* AlN(101̄0) fully covered with Al–NH₂ and N–H groups (one adsorbate per top-layer Al or N), band of the antisymmetric Al-N stretch of NH bonded to three Al (2 modes per cell) at the reacting site after the step N-H* + N-Hf(NH2)3* → (N)2Hf(NH2)2* + NH3 (earlier: HfCl4 binds at N-H and loses Cl as HCl, then NH3 replaces the grafted group's Cl with NH2, releasing HCl (three times)), 0.9 nm² surface cell: DFT-PBEsol (remark: not checked against measurements; the product may have lower forms; less sure, as it couples to atoms that were held) IR band intensity per simulation cell (electric field along the surface normal) 2.5 km/mol
* Ru(0001), with a quarter layer of O in hcp hollows (2×2), band of the symmetric C-H stretch of CH3 bonded to Ru (one mode per cell) at the reacting site after the step Pt(MeCp)Me3 → Pt(MeCp)Me2* + Me*, 1.0 nm² cell: DFT-PBEsol (remark: not checked against measurements; the product may have lower forms) IR band intensity per simulation cell (electric field along the surface normal) 3.5 km/mol
* pristine Ir(111) slab, band of the wag of CH2 bonded to C and Ir (mixed with the rock of CH3 bonded to C; one mode per cell) at the reacting site before the step ZnEt* → Zn* + Et* (earlier: ZnEt2 dissociates at its bond to Et), 1.0 nm² surface cell: r2SCAN+rVV10 (remark: not checked against measurements; noisy force constants) IR band intensity per simulation cell (electric field along the surface normal) 8.0 km/mol
* β-Si3N4(10-10) with 4.5 NH2 and 4.5 NH per nm², band of the antisymmetric deformation of CH3 bonded to Si (6 modes per cell) at the reacting site after the step N-H* + SiMe3(NMe2) → N-SiMe3* + HNMe2, 1.3 nm² cell: DFT-PBEsol (remark: not checked against measurements; the product may have lower forms; rough, from few k-points) I_IR per cell (in-plane, x + y) 16 km/mol
* α-cristobalite SiO2(101) with 4.9 single silanols per nm², band of the O-H stretch of weakly hydrogen-bonded OH bonded to Si (the lower in wavenumber of 2 such; one mode per cell) at the reacting site before the step O-HfCl3* + glycol → O-HfCl2(OCH2CH2OH)* + HCl (earlier: HfCl4 binds at O-H and loses Cl as HCl), 1.6 nm² cell: DFT-PBEsol (remark: not checked against measurements) IR band intensity per simulation cell (electric field along the surface normal) 9.7 km/mol
* Si(001)-2×1 with adsorbed H on all spectator sites, band of the Ge-B stretch of BH2 bonded to Ge and Si (mixed with the wag of BH2 bonded to Ge and Si; bend of SiH bonded to B and two Si; the higher in wavenumber of 2 such; one mode per cell) at the reacting site after the step BH3(g) → BH2* + H* (at the two atoms of one dimer (bare Si and bare Ge)), 2.4 nm² surface cell: DFT-PBEsol (remark: not checked against measurements; other bonds also changed, which the equation doesn't show; the product may have lower forms) IR band intensity per simulation cell (electric field along the surface normal) 0.7 km/mol
* pristine Mo(110) slab, band of the up-and-down vibration of H bonded to three Mo (mixed with the in-plane vibration of H bonded to three Mo; one mode per cell) at the reacting site after the step BH3 → BH2* + H*, 1.1 nm² surface cell: DFT-PBEsol (remark: not checked against measurements; the product may have lower forms) IR band intensity per simulation cell (electric field along the surface normal) 0.6 km/mol
* bare α-Al₂O₃(0001) slab, band of the antisymmetric C-H stretch of CH3 bonded to Si (5 modes per cell) at the reacting site after the step SiMe3Cl → SiMe3* + Cl*, 1.4 nm² surface cell: r2SCAN+rVV10 (remark: not checked against measurements; other bonds also changed, which the equation doesn't show; the product may have lower forms) IR band intensity per simulation cell (electric field along the surface normal) 11 km/mol
* a-InGaZnO₄ terminated by OH at an areal density of 6.9 nm⁻², band of the Ga-O stretch of O bonded to Ga and Si (mixed with the Si-O stretch of O bonded to Ga and Si; 2 modes per cell) at the reacting site after the step O-H* + O-SiH2(NHtBu)* → (O)2SiH2* + tBuNH2 (earlier: SiH2(NHtBu)2 binds at O-H and loses NHtBu as tBuNH2), 1.2 nm² surface cell: rev-vdW-DF2 (remark: not checked against measurements; one small patch, and a learned potential made the glass; the product may have lower forms) IR band intensity per simulation cell (electric field along the surface normal) 15 km/mol
* hydroxylated monoclinic HfO₂(1̄11) slab carrying 2.3 bridging and 2.3 terminal OH groups per square nanometer, band of the bend of OH bonded to Hf (one mode per cell) at the reacting site before the step O-H* + AlMe3 → O-AlMe2* + CH4, 1.3 nm² surface cell: r2SCAN+rVV10 (remark: not checked against measurements) IR band intensity per simulation cell (electric field along the surface normal) 26 km/mol
* clean 2×1-reconstructed Ge(001) surface, band of the Ge-B stretch of BH2 bonded to two Ge (mixed with the skeletal bend at GeH bonded to B and two Ge; the higher in wavenumber of 2 such; one mode per cell) at the reacting site after the step BH3(g) → BH2* + H* (at the two atoms of one dimer (bare Ge and bare Ge)), 2.6 nm² surface cell: rev-vdW-DF2 (remark: not checked against measurements; other bonds also changed, which the equation doesn't show; the product may have lower forms) IR band intensity per simulation cell (electric field along the surface normal) 0.7 km/mol
* hydroxylated monoclinic ZrO2(-111), with 4.5 bridging OH per nm², band of the Hf-O stretch of O bonded to Hf and Zr (one mode per cell) at the reacting site before the step O-HfCl3* + H2O → O-HfCl2(OH)* + HCl (earlier: HfCl4 binds at O-H and loses Cl as HCl), 1.3 nm² cell: rev-vdW-DF2 (remark: not checked against measurements) IR band intensity per simulation cell (electric field along the surface normal) 16 km/mol